First-principles data

We ran RPBE ΔSCF on r²SCAN+rVV10 geometries on a Cl atom (in Cl3OW; bonded to W, and to Ir of the surface; one of 3 alike) of reacted WOCl4 (split into Cl3OW (on Ir and O) and Cl (on Ir)) on 0.25 ML O(fcc)/Ir(111)-(2×2) (coverage 0.98 per nm²) (remark: its lab check passed, but had no case like this; other products may be lower) and found that its core-level Cl 2p3/2 binding energy (from the Fermi level, calibrated to one measured line) is 198.76 eV.

When HCOOH adsorbed on amorphous HfO2 with 6.7 F per nm² (coverage 0.84 per nm², reacted: split into CHO2 (on Hf) and H (on O), 1 O-H bond opened) is calculated with rev-vdW-DF2//r²SCAN+rVV10 (remark: not checked against measurements; one small patch, and a learned potential made the glass; the surface is metastable, as it has a lower form; other products may be lower), the reactive adsorption energy from the gas (negative if exothermic) is -1.45 eV.

When the Tiᵢ defect in c-silicon (charge 0, spin 1, about C3v symmetry, nucleus: Si with 4 Si at 2.33 to 2.36 Å, 4.8 Å from the atom with the most spin, mean of 3 alike) is calculated with PBEsol on HSE06 geometries (remark: the ground state is unsure), the net spin on the atom (in its Voronoi cell) is 0.013 electrons.

We ran rev-vdW-DF2 on the splitting of CH₃N(CH₃)CH₂CH₂NCH* into CH₃N(CH₃)CH₂CH₂N* and CH* on the Ni₂Al₃(101̄1) surface with aluminum as the outermost layer and found that its C-N distance in the transition state (breaking bond) is 2.20 Å, its magnitude of the transition state's imaginary frequency (rigid slab) is 285 cm-1, its net Bader charge on the adsorbate in the transition state is -3.03 e and its zero-point correction to the forward barrier is -0.08 eV.

When rock-salt MgO with 2 Li for Mg and 2 F for O in 16 formula units (lowest arrangement found, stress-free, space group Fmmm, pseudocubic axes a ≤ b ≤ c) is calculated with LDA (remark: not checked against measurements), the lattice constant a is 4.149 Å, the lattice constant b is 4.157 Å, the lattice constant c is 4.157 Å and the volume per formula unit is 17.93 Å³.

When the reaction Ru(chd)(CO)3* → Ru(cyclo[CH2CHCHCHCHCH])(CO)3* + H* on Al-terminated RuAl(100) precovered with 6.2 CH3 per nm² (1.61 nm² cell, chd: 1,3-cyclohexadiene) is calculated with optB88-vdW//rev-vdW-DF2 (remark: the same calculation in rev-vdW-DF2 missed its lab check on clean surfaces' barriers; the barrier may be too high, as the path starts above the reactants' lowest state), the activation barrier from the adsorbed reactant is 2.43 eV and the energy of the transition state relative to the gas-phase reactant is 1.54 eV.

When NH₃-assisted hydrolysis of the Ge–Si bond in the SiGe cluster model GeH₂(OH)-SiH₃ in aqueous solution (3 further explicit waters, etchant at 1 mol/L, direct path with no adduct) is calculated with ωB97M-V/C-PCM//B3LYP-D4 (remark: this method missed its lab check), the Gibbs energy of the reactant complex relative to the separated reactants (25 °C) is 25.9 kJ/mol, the Gibbs energy of the first transition state relative to the separated reactants (Ge-O forms, Ge-Si breaks and H transfer, 25 °C) is 127.2 kJ/mol, the Gibbs energy of the intermediate relative to the separated reactants (with the bond broken and a new group on the center, 25 °C) is 113.6 kJ/mol, the Gibbs energy of the second transition state relative to the separated reactants (H transfer, 25 °C) is 126.4 kJ/mol and the Gibbs energy of the product complex relative to the separated reactants (25 °C) is 0.6 kJ/mol.

When the first TS in the aqueous-phase, NH₃-promoted hydrolysis of the Si-N bond of silicon nitride modeled as the cluster Si(NH₂)F₂-N(SiH₃)₂ (3 further explicit waters, etchant at 1 mol/L, associative path; at this point: Si-O forms) is calculated with B3LYP-D4/C-PCM, the Si-N distance (bond to the leaving group) is 1.701 Å, the magnitude of the imaginary frequency is 44 cm-1, the Si-O distance (forming bond) is 3.235 Å and the angle between the forming bond and the bond to the leaving group is 82 degrees.

When an O atom (bonded to 1 In and 2 Ga; 3.72 Å from the defect) at interstitial H (charge -1; as a hydroxyl; nearest metals Zn at 2.3 Å, In at 2.5 Å, Zn at 2.5 Å, In at 2.7 Å and In at 3.0 Å) in amorphous multicomponent oxide with In, Ga and Zn cations in a mole ratio of 3:1:1 is calculated with HSE06 on r²SCAN geometries (remark: such values missed their lab check; a learned potential made the glass; metals trap two of the electrons, and in HSE06 such forms are almost never as stable as charge +1), the quadrupole coupling C_Q of ¹⁷O is 5.42 MHz.

We ran ωB97M-V/C-PCM//B3LYP-D4 on the aqueous cleavage of the Si-B bond of SiF3-BH3⁻ (a cluster model of boron-doped silicon) by water (3 further explicit waters, in pure water, associative path) (remark: this method missed its lab check) and found that its Gibbs energy of the reactant complex relative to the separated reactants (25 °C) is 30.3 kJ/mol, its Gibbs energy of the first transition state relative to the separated reactants (Si-O forms and 2 H transfers, 25 °C) is 133.5 kJ/mol, its Gibbs energy of the first intermediate relative to the separated reactants (adduct, 25 °C) is 112.3 kJ/mol, its Gibbs energy of the second transition state relative to the separated reactants (H transfer, 25 °C) is 143.8 kJ/mol, its Gibbs energy of the second intermediate relative to the separated reactants (adduct, 25 °C) is 3.5 kJ/mol and its Gibbs energy of the third transition state relative to the separated reactants (Si-B breaks, 25 °C) is 24.0 kJ/mol.

When bulk ZnSe (F-43m) in which I substitutes for 6.25% of the Se (N_I = 1.4×10²¹ cm⁻³) (periodic array of neutral dopants, at the undoped r2SCAN lattice, no spin-orbit coupling) is calculated with LAK on r²SCAN geometries (remark: not checked against measurements), the number of free electrons per dopant is 1.

When a Si dangling bond (backed by three O) with added NH2 near the interface of SiO2 on Si0.75Ge0.25(110) strained to Si (4.3 Å into the amorphous SiO2 from interface 2) is calculated with HISS (remark: one site in one model; the site was built around H, so may be tight; a lower structure may be missing; not checked against measurements), the passivation reaction energy (negative if exothermic) exchanging atoms with N2 molecules and H2 molecules (Fermi level at mid-gap of Si0.75Ge0.25) is -3.53 eV and the passivation reaction energy (negative if exothermic) from NH3, releasing 1/2 H2 (Fermi level at mid-gap of Si0.75Ge0.25) is -2.30 eV.